Simulation summary

Formula, Case, Theory, Remark, Shortest cell edge in the pseudocubic setting [angstrom], Intermediate-length cell edge in the pseudocubic setting [angstrom], Longest edge of the pseudocubic cell [angstrom]
polar o-ZrO₂ with 6.25% of the cations replaced by Ga and 1.56% of the O sites left vacant as compensation, "clamped to the polar phase's (111) plane at +1% biaxial strain, in its own lowest orientation, one quasi-random Zr30Ga2O63 cell", DFT (r2SCAN), not checked against measurements, 5.074, 5.099, 5.308